Simulation summary

1. SrRh4P2 (P42/mnm): r2SCAN states at the Fermi level 0.48 per eV per atom
2. Mg2TiPt3 (P4/mmm): r2SCAN sizes of spin moments (with spin-orbit coupling, Ti) 0.53 μB, net spin moment (with spin-orbit coupling) 0.67 μB per formula unit
3. Y10FeCd3 (P63/mmc): r2SCAN formation energy -0.17 eV per atom
4. K2NaVOF5 (I4mm): r2SCAN+U electrons per atom (filled shells, K 3p) 6.0, band centre from the valence band top (filled shells, K 3p) -12.44 eV, electrons per atom (filled shells, V 3d) 2.9, band centre from the valence band top (filled shells, V 3d) -3.50 eV, electrons per atom (filled shells, O 2p) 4.7, band centre from the valence band top (filled shells, O 2p) -3.09 eV
5. Fe4Co8AlSi3 (R-3m): r2SCAN mean Bader charge (Fe) 0.41 e, mean Bader charge (Co) -0.48 e, mean Bader charge (Al) 1.95 e, mean Bader charge (Si) 0.08 e
6. BaMgCu2Si2 (P-3m1): r2SCAN volume 19.5 Å³ per atom
7. MnP2S6 (C2/c): r2SCAN formation energy -0.40 eV per atom
8. SbTeSe (C2/m): r2SCAN+rVV10 colour CIELAB (L*) 78, colour CIELAB (a*) -2, colour CIELAB (b*) -4, colour CIELAB (C*) 5
9. GaBr2F (Pnna): r2SCAN+rVV10 electrons per atom (filled shells, F 2p) 5.5, band centre from the valence band top (filled shells, F 2p) -4.99 eV
10. Mg2Ti3VS8 (Cm): HSE06 calculated band gap 0.81 eV
11. KAgLa2Br8 (P2/m): r2SCAN+rVV10 hole mass (at 2° from [101]) 0.80 m_e, hole mass (along b) 33 m_e, hole mass (along [10−1]) 36 m_e
12. KBaLaBr6 (P-31c): HSE06 calculated band gap 5.56 eV
13. G-phase Ta6Fe16Si7: r2SCAN volume 12.5 Å³ per atom
14. LiBa3Tc2O9 (P-3m1): r2SCAN volume 13.2 Å³ per atom
15. CsCaIrCl6 (P312): r2SCAN+rVV10 distance to the next valence band 0.00 eV
16. NbFePd4 (Cmmm): r2SCAN elastic constant (C44) 88.7 GPa, elastic constant (C55) 107 GPa, elastic constant (C66) 88.0 GPa